DFT results

compound	space group	system	functional	orientationally averaged effective hole mass (harmonic average) [m0]	E_strain [meV/atom]	longitudinal stress in uniaxial tension (+) or compression (−) [GPa]
TaVO5	P2_1/m	-0.5% axial strain in the [100] direction	PBEsol	2.589	0.270	-1.057